DFT results

[DFT-PBEsol] HfBi2Sb [Cmc21]: density of electronic states g(E) within roughly 0.4 eV on either side of the Fermi level = 0.498 states/eV per atom, Voigt–Reuss–Hill shear modulus = 37.93 GPa, E_Hill = 97.28 GPa, maximum zone-centre phonon frequency ω_max of the modelled cell = 150.9 cm-1, mixing enthalpy with respect to Cmcm HfBi₃ and Cmcm HfSb₃ = -0.279 meV per atom, Hill-averaged Poisson ratio = 0.282
[DFT (LDA)] (101̄0)-oriented intermetallic Mg₂FeGa₃ surface [P6₃/mmc], slab thickness = 13.5 Å: density of electronic states g(E) within roughly 0.2 eV on either side of the Fermi level = 0.451 states/eV per atom, maximum site-projected spin moment = 1.376 μ_B
[DFT-HSE06] (112̄0)-oriented ordered In₀.₅Al₁.₅NAs surface [P3m1], slab thickness = 7.3 Å: calculated energy band gap = 1.3 eV
[WC] CsMnVCl6 [P312], (11-20) surface, 12.6 Å film (remark: doubtful: it includes the strain energy of another functional's geometry): surface energy σ = 0.2 J/m^2
[DFT-HSE06] (112̄0)-oriented LaBaNO surface [R3m], slab thickness = 5.7 Å: mean nearest-neighbour (NN) spacing = 2.318 Å, slab thickness between the outermost nuclei = 3.917 Å, smallest interatomic separation = 2.124 Å
[SOGGA] InGeTe3 [P21/m], (010) surface, 10.6 Å film: WF = 5.0 eV
[DFT-r2SCAN] NaF3 [R-3m] (remark: doubtful): directionally averaged hole effective mass (harmonic mean) = 4.855 m_0
[TASK] (110)-oriented intermetallic ZrPdAg surface [I4mm], slab thickness = 12.3 Å: WF = 3.8 eV
[SevenNet-0 (machine-learned potential)] Ti₂O₃ (titanium sesquioxide) [Pbcn]: ΔHf = -2.9 eV atom⁻¹ [measured: Ti2O3 (s-A (low-temperature), R-3c): formation enthalpy -1520.8 kJ/mol (298 K)]
[DFT-HSE06] In₂AgTe₃I [Cm], substitutional Cl impurity at the Te site (Cl(Te)) (next to 3 In), dopant: Cl, 16.7%: calculated maximum gap around the Fermi energy = 0.326 eV, calculated gap between the highest occupied and lowest unoccupied levels = 0.000 eV
[PET-OMat-S (machine-learned potential)] Zr2RuPd [P4/mmm] (remark: without LO-TO splitting): highest-frequency Γ mode without LO–TO splitting = 216 cm-1
[DFT-HSE06] MgIn₂Se₄ (magnesium indium selenide) [P4̄2m], neutral In antisite on the Mg site (In(Mg)), 28-atom supercell, referenced to the pure elements (remark: doubtful: it includes the strain energy of another functional's geometry): ΔEf = 2.5 eV
[WC] LiIO₃ (lithium iodate) [P3], substitutional Co impurity at the Li site (Co(Li)), 1-in-6 replacement (remark: doubtful: it includes the strain energy of another functional's geometry): energy of substitution = 3.9 eV
[optB88-vdW] BH₃S [Pmc2₁], substitutional Se impurity at the S site (Se(S)), 1-in-12 replacement (remark: doubtful: it includes the strain energy of another functional's geometry): energy of substitution = 0.9 eV
[DFT-HSE06] VTi₃C₂P₂ [P3m1], neutral vanadium antisite on the Ti site (site 3 of 3), 32-atom supercell, referenced to the pure elements (remark: doubtful: it includes the strain energy of another functional's geometry): ΔEf = 0.7 eV
[N12] Pt3Cu [R-3m], (10-10) surface, 4.7 Å film: WF = 5.3 eV
[DFT (LDA)] MgCo4Ga3 [R-3m]: density of electronic states g(E) within roughly 0.2 eV on either side of the Fermi level = 0.346 states/eV per atom
[AM05] WInO₄F [C2/m], neutral vacant O site (Va(O)) (site 1 of 3), cell size N_atoms = 42: calculated maximum gap around the Fermi energy = 3.009 eV, calculated gap between the highest occupied and lowest unoccupied levels = 3.009 eV
[DFT-r2SCAN] Sc3Au2Ga4 [C2/m], Zn substituting for Ga (next to 1 Au and 2 Ga), 1 in 16: density of electronic states g(E) within roughly 0.4 eV on either side of the Fermi level = 0.446 states/eV per atom
[vdW-DF] D019 Ir₃W [P6₃/mmc]: density of electronic states g(E) within roughly 0.4 eV on either side of the Fermi level = 0.589 states/eV per atom
[SG4] intermetallic Hf₅In₂ [P1̄]: density of electronic states g(E) within roughly 0.4 eV on either side of the Fermi level = 0.914 states/eV per atom
[PBEsol+DMFT] Ta2V2N3 [Fmmm]: largest persistent d-electron local moment in the paramagnet = 0.508 μ_B, maximum short-time (τ = 0) d-shell moment = 1.852 μ_B, quasiparticle mass enhancement 1/Z = 1.503
[HISS] zirconium tin sulfide (ZrSnS₄) [P2₁/m], isolated sheet, N = 2 layers: calculated Eg^dir = 2.671 eV
[SevenNet-l3i5 (machine-learned potential)] barium strontium gold oxide (Ba₄SrAu₂O₈) [I4/mmm], substitutional La impurity at the Ba site (La(Ba)), 1-in-12 replacement: energy of substitution = -2.5 eV
[MS1] SnGe [P-6m2]: calculated gap between the highest occupied and lowest unoccupied levels = 0.000 eV
[vdW-DF-cx] (112̄0)-oriented intermetallic ScZr₂Rh₄Zn surface [R3̄m], slab thickness = 11.2 Å (remark: doubtful: it includes the strain energy of another functional's geometry): surface energy σ = 2.1 J/m^2
[DFT-HSE06] intermetallic MgPd₂Ag [P4/mmm], neutral vacant Mg site (Va(Mg)), cell size N_atoms = 32: density of electronic states g(E) within roughly 0.4 eV on either side of the Fermi level = 0.230 states/eV per atom
[DFT-PBEsol] ordered In₀.₅Al₀.₅P₀.₈₇₅As₀.₁₂₅ [P2], substitutional S impurity at the P site (S(P)) (site 3 of 5), 1-in-14 replacement: calculated maximum gap around the Fermi energy = 1.234 eV, calculated gap between the highest occupied and lowest unoccupied levels = 0.000 eV
[r²SCAN+SOC] monoclinic barium bismuthate [C2/m], substitutional Y impurity at the Ba site (Y(Ba)), 1-in-6 replacement: calculated maximum gap around the Fermi energy = 0.490 eV, calculated gap between the highest occupied and lowest unoccupied levels = 0.000 eV
[r²SCAN+SOC] intermetallic Sr₃Ag₃Zn₇Ga [P1̄], middle dopant pair (remark: doubtful: it includes the strain energy of another functional's geometry): E(pair) − E(isolated defects) = 0.013 eV
[DFT-r2SCAN] intermetallic Ta₃IrRu₃Al [I4mm]: density of electronic states g(E) within roughly 0.4 eV on either side of the Fermi level = 0.497 states/eV per atom
[DFT-r2SCAN] strontium lead fluoride (Sr₅Pb₃F) [Fmmm], neutral vacant Sr site (Va(Sr)) (4-fold site), 36-atom supercell, referenced to the pure elements: ΔEf = 2.4 eV